DFT results

WC predicts that orthorhombic V2ZrHfSi2Ge2 (Pmm2, orthorhombic) (2/2 SL) has a density of states within about 0.4 eV of the Fermi level of 0.795 states/eV per atom. PBE+D3(BJ) predicts that a two-dimensional (2D) nanosheet of Ga2SeS (bilayer, one layer rotated by 180°, S directly above Ga) has a binding energy of the two layers of 0.288 J/m². SevenNet-l3i5 (machine-learned potential) gives orthorhombic W4GeSi7 (Imm2, orthorhombic) an energy of formation of -0.30 eV/atom. PBEsol predicts that tetragonal Ag2Na2TeSe (P4/nmm, tetragonal) (2/2 SL) has an energy of formation of -0.55 eV/atom. PET-MAD-S 1.6 (machine-learned potential) gives tetragonal BiLi4Ag2Sb (P4/mmm, tetragonal) (1/1 SL) (remark: doubtful: the cells may differ in a second way, such as a distortion that only some of them made, so their differences needn't come from the stated change) an energy of formation of -0.41 eV/atom. PBE predicts that tetragonal Ga4AsPSb2 (P-4m2, tetragonal) (1/1 SL) has a volume of 26.0 Å³/atom. PBE gives orthorhombic Nb3Ta3As2P4 (Imm2, orthorhombic) (1/1 SL) a density of states within about 0.4 eV of the Fermi level of 0.239 states/eV per atom. PBEsol gives trigonal Zn2MgCdSe4 (P3m1, trigonal) a calculated band gap of 0.91 eV. r2SCAN+rVV10 gives a two-dimensional (2D) nanosheet of tungsten disulfide (WS2) (bilayer, one layer rotated by 180°, S directly above W) a calculated smallest direct gap of 1.940 eV. revPBE predicts that MnFeNi2Ge2 (P-3m1) (1 + 1 superlattice) has a calculated band gap of 0.00 eV. MACE-MPA-0 (machine-learned potential) predicts that BaSrMg4Bi4 (P-3m1) (1 + 1 superlattice) has a bulk modulus of 34 GPa. PET-OMAD-S (machine-learned potential) gives tetragonal lithium tetraselenophosphate (Li3PSe4) (I-42m, tetragonal) a volume of 22.4 Å³/atom.